Computed values

Q: What does B3LYP-D4/C-PCM with no outer waters give for B(OH)4⁻ (aq) (T-4 geometry, singlet spin state)?
A: The bond length from B to hydroxide is 1.480 Å.